Calculated properties

ωB97M-V//r2SCAN+rVV10 run on GaN(0001) with three OH and one H2O per four top-layer Ga atoms, one on each, etch step *Ga + *OH + HF(g) + H2O(g) → *Ga-F + H2O(g) + H2O(g) (HF turning OH into H2O, with H2O as the proton's relay), simulation cell with a 1.05 nm² cross-section parallel to the surface (remark: not checked against measurements; a barrierless path may exist; a higher saddle may lie on the way; a lower path may exist; other bonds change too; the polar slab has an unscreened field; the surface is metastable, as it has a lower form) finished: Ea,overall (largest rise from any state to a later one, incl. desorption) = 1.00 eV
ωB97M-V/SMD//B3LYP-D4 run on aqueous HO2⁻ attack breaking the Si-O bond of Si(CH3)2(OH)-OSi(OH)3, a low-k organosilicate cluster model, with no O-O cleavage in HO2⁻, with 3 extra explicit water molecules and 1 M etchant, via an associative route (remark: this method missed its lab check) finished: ΔG‡ at 25 °C (maximum rise in G from the reactants or any prior minimum) = 61.9 kJ mol⁻¹, decadic logarithm of the Eyring–Polanyi rate per bond in s⁻¹ at 25 °C with etchant at 1 mol dm⁻³ = 1.9, common logarithm of the per-bond second-order rate constant k2 in L mol⁻¹ s⁻¹ (Eyring theory, 25 °C, infinite dilution) = 5.3